First-principles data

When monoclinic AgAuS [#15] is calculated with PET-OMat-S+D3(BJ) (machine-learned potential) (remark: doubtful: the cells may differ in a second way, such as a distortion that only some of them made, so their differences needn't come from the stated change), the configurational energy (P21/m ordering taken as zero) is 7.079 meV/atom.
When TeAsI [Pm] (Pm order with 67% unlike pairs) is calculated with rev-vdW-DF2, the configurational energy (P21/m ordering taken as zero) is 145.2 meV/atom.